Simulation summary

Calculations on W on As's site in monoclinic As2Se3 (P21/c) (on the 4e site with 3 Se neighbours at a mean 2.43 Å) with r2SCAN+rVV10 (remark: this charge state isn't settled) yield a Bader charge of the W atom in charge state -1 of 1.31 e. Calculations on W at an interstitial site (W_i) in ordered GeSe0.75S0.25 (P-1, #2) (ordered alloy) with r2SCAN+rVV10 yield a Bader charge of the W atom in charge state -4 of 0.62 e.